First-principles data

Q: What does r²SCAN give for the ScSi/Si (001) interface, with Ca segregated at the interface?
A: The interface energy per unit area is 0.75 J m-2.

Q: What does r²SCAN give for the Nb/ZnTe (110) interface?
A: The interface energy per unit area is 0.65 J m-2.

Q: What does r²SCAN give for Ni3Si on Si(001), with segregated O?
A: The interface energy per unit area is -0.07 J m-2.

Q: What does r²SCAN give for the ZrCr₂/GaN (10-10) interface?
A: The interface energy per unit area is 0.45 J m-2.

Task: estimate the r²SCAN result for the Pt₇Cu/Ge (111) interface.
Answer: interface energy per unit area -1.25 J m-2

Task: estimate the r²SCAN result for the Ga/ZnS (110) interface.
Answer: interface energy per unit area 0.38 J m-2

Task: estimate the r²SCAN result for the NiZn/β-Ga₂O₃ (001) interface.
Answer: interface energy per unit area 1.60 J m-2

Task: estimate the r²SCAN result for the Ti₃Pt₅/Si (111) interface.
Answer: interface energy per unit area 0.18 J m-2

Task: estimate the r²SCAN result for the Y₅Si₃/Si (001) interface, with Be segregated at the interface.
Answer: interface energy per unit area 0.35 J m-2

Task: estimate the r²SCAN result for the MgAu/ZnO (10-10) interface.
Answer: interface energy per unit area -2.21 J m-2

Task: estimate the r²SCAN result for RhBi on 6H-SiC(000-1).
Answer: interface energy per unit area 1.01 J m-2

Q: What does r²SCAN give for the Ta₂B/GaN (000-1) interface?
A: The interface energy per unit area is 1.41 J m-2.

Task: estimate the r²SCAN result for the ScNiGa₂/Ge (110) interface.
Answer: interface energy per unit area 0.62 J m-2

Q: What does r²SCAN give for the HfRh₃/ZnSe (001) interface?
A: The interface energy per unit area is 0.48 J m-2.

Task: estimate the r²SCAN result for the ZrTe₃/Si (001) interface.
Answer: interface energy per unit area 0.64 J m-2

Q: What does r²SCAN give for the TiNi₂Ga/β-Ga₂O₃ (100) interface?
A: The interface energy per unit area is 0.00 J m-2.

Task: estimate the r²SCAN result for the HfN/AlN (0001) interface.
Answer: interface energy per unit area 0.75 J m-2

Q: What does r²SCAN give for the HfGe₂/Si (110) interface?
A: The interface energy per unit area is 0.61 J m-2.

Task: estimate the r²SCAN result for the LaSe/β-Ga₂O₃ (100) interface.
Answer: interface energy per unit area -2.26 J m-2

Task: estimate the r²SCAN result for the Lu₅Si₃/InAs (110) interface.
Answer: interface energy per unit area -0.57 J m-2

Task: estimate the r²SCAN result for YAg on CdTe(001).
Answer: interface energy per unit area -0.90 J m-2

Task: estimate the r²SCAN result for the Hf₅Si₃/Si (001) interface, with Ti segregated at the interface.
Answer: interface energy per unit area 0.68 J m-2

Q: What does r²SCAN give for the IrSi/c-BN (110) interface?
A: The interface energy per unit area is 4.11 J m-2.

Q: What does r²SCAN give for CuAl on β-Ga2O3(100)?
A: The interface energy per unit area is -2.13 J m-2.

Task: estimate the r²SCAN result for the NiSi/Si (111) interface, with Se segregated at the interface.
Answer: interface energy per unit area 1.06 J m-2

Task: estimate the r²SCAN result for the La₂Sn₅/Ge (110) interface.
Answer: interface energy per unit area 0.17 J m-2

Q: What does r²SCAN give for TaPd2 on Ge(001)?
A: The interface energy per unit area is 0.45 J m-2.

Task: estimate the r²SCAN result for the Hf₅Si₃/Si (110) interface, with Ga segregated at the interface.
Answer: interface energy per unit area 1.00 J m-2

Task: estimate the r²SCAN result for the Ti₂Ga/Si (001) interface.
Answer: interface energy per unit area 0.44 J m-2

Q: What does r²SCAN give for the RhSi/BAs (110) interface?
A: The interface energy per unit area is 1.67 J m-2.

Q: What does r²SCAN give for PdZn on α-Ga2O3(0001)?
A: The interface energy per unit area is 1.55 J m-2.

Task: estimate the r²SCAN result for the La₃Se₄/Si (111) interface.
Answer: interface energy per unit area 0.80 J m-2